DFT results

pristine (010) facet of β-phase Ga$_{2}$O$_{3}$, Mo atom (bonded to 6 F, and to O of the surface) of intact adsorbed MoF6, adsorbate coverage of 0.73 per nm² by PBEsol ΔSCF on r2SCAN+rVV10 geometries (remark: not checked against measurements; the surface is metastable, as it has a lower form; partly dissociated, with a bond stretched by over 18%; at best metastable, as a reacted form is lower; a bond of the surface opens; less sure, as electrons probably drifted into a level that the hole pulls down; less sure for a transition metal in a compound) -> Mo 3d5/2 chemical shift referenced to the molybdenum atom bonded to 6 F in the free MoF$_{6}$ molecule -3.73 eV
bare Si(100) slab with p(2×2) dimer buckling, Mo atom (bonded to 2 O and 2 Cl) of intact adsorbed MoO2Cl2, adsorbate coverage of 0.85 per nm² by HSE06 ΔSCF on r2SCAN+rVV10 geometries (remark: not checked against measurements; at best metastable, as a reacted form is lower; less sure, as electrons probably drifted into a level that the hole pulls down; about the mean of a spin-split line; less sure for a transition metal in a compound) -> chemical shift of the molybdenum 3d5/2 binding energy relative to Mo with 2 O and 2 Cl neighbours in MoO$_{2}$Cl$_{2}$ vapour -5.27 eV